Computed values

PBE run on Au₃AgCu₂Sn₂ (space group Pm, No. 6) finished: density of electronic states g(E) within roughly 0.4 eV on either side of the Fermi level = 0.292 states/eV per atom
vdW-DF-C09 run on TiTaC₂ (space group R-3m, No. 166), substitutional B impurity at the C site (BC), on 1 of 14 sublattice sites (remark: doubtful: it includes the strain energy of another functional's geometry) finished: substitution energy E_sub = 0.50 eV